{"compound": "Mg2Cd2ZnTe5", "space_group": "I-4m2", "system": "V(Zn)⁰ defect, 50 atoms per supercell, pure elements as reference", "method": "GGA-PBEsol", "remark": "doubtful", "energy of formation [eV]": 2.72}
{"compound": "HfRh4Ga3", "space_group": "P4/mmm", "system": "Rh(Ga)⁰ defect (site 1 of 3), 32 atoms per supercell, pure elements as reference", "method": "GGA-PBEsol", "energy of formation [eV]": 2.14}
{"compound": "SiGe", "space_group": "Imm2", "system": "neutral Si vacancy (site 5 of 5), 32-atom cell, Ge-rich", "method": "r²SCAN", "energy of formation [eV]": 3.20}
{"compound": "Sc6Sb3AsSe2", "space_group": "C2/m", "system": "Sb(Se)⁰ defect, 36 atoms per supercell, pure elements as reference", "method": "r2SCAN+SOC", "remark": "doubtful: it includes the strain energy of another functional's geometry", "energy of formation [eV]": 1.50}
{"compound": "Mo2IrRh", "space_group": "Pmm2", "system": "Rh(Mo)⁰ defect (site 1 of 2), 32 atoms per supercell, pure elements as reference", "method": "GGA-PBEsol", "energy of formation [eV]": -0.10}
{"compound": "PtNi4", "space_group": "I4/m", "system": "V(Ni)⁰ defect, nickel-rich, 30 atoms/cell", "method": "MACE-MPA-0 (machine-learned potential)", "energy of formation [eV]": 1.36}
{"compound": "Sc5In4Ga", "space_group": "P4/mmm", "system": "neutral Sc-on-Ga antisite, 40-atom cell, from the pure elements", "method": "BEEF-vdW", "remark": "doubtful: it includes the strain energy of another functional's geometry", "energy of formation [eV]": 1.46}
{"compound": "LuScB2O6", "space_group": "R-3", "system": "V(Lu)⁰ defect, 40 atoms per supercell, pure elements as reference", "method": "GGA-PBEsol", "energy of formation [eV]": 14.47}
{"compound": "Nb2WVS8", "space_group": "Pmm2", "system": "neutral V-on-Nb antisite (site 2 of 2), 24-atom cell, from the pure elements", "method": "r2SCAN+D3(BJ)", "remark": "doubtful: the cells may be in different spin or electronic states, so their differences needn't come from the stated change", "energy of formation [eV]": 0.20}
{"compound": "Ti6Bi2As", "space_group": "P31m", "system": "As(Bi)⁰ defect, 27 atoms per supercell, pure elements as reference", "method": "PET-OMat-S (machine-learned potential)", "energy of formation [eV]": -1.61}
{"compound": "Sc3Ni8Sn", "space_group": "Cm", "system": "V(Ni)⁰ defect (site 1 of 4), 36 atoms per supercell, pure elements as reference", "method": "GGA-PBEsol", "energy of formation [eV]": 1.50}
{"compound": "Cs2TiBr5I", "space_group": "I4mm", "system": "V(Ti)⁰ defect, 36 atoms per supercell, pure elements as reference", "method": "r²SCAN", "energy of formation [eV]": 6.86}